Simulation summary

Crystal & System & Theory & Remark & Result \\
\hline
O-site N with added H close to the a-HfO$_{2}$/a-In$_{3}$GaZn$_{2}$O$_{8}$ interface & depth in a-In$_{3}$GaZn$_{2}$O$_{8}$ = 2.6 Å, relative to interface 1 & r²SCAN & one site in one model; a metastable level in HSE06; the glass itself may hold the carrier; the passivant doesn't stay bonded at the defect; a nearby site is lower; a lower state of another sort isn't counted; includes a wider rearrangement of the stack; the same calculation in HSE06 missed its lab check & transition level above valence band of amorphous In3GaZn2O8 (+5/+4) 1.04 eV \\
O_i point defect near the interface of a-Al$_{2}$O$_{3}$ on a-In$_{3}$GaZn$_{2}$O$_{8}$ & 7.3 Å into the amorphous In$_{3}$GaZn$_{2}$O$_{8}$ layer from interface #2, charge-+2 geometry bonded to 1 In + 1 O + 1 Zn, charge--2 geometry bonded to 2 In + 2 Zn & r²SCAN & one site in one model; the glass itself may hold the carrier; not converged with the cell's size; the same calculation in HSE06 missed its lab check & transition level above valence band of amorphous In3GaZn2O8 (+2/0) 0.12 eV \\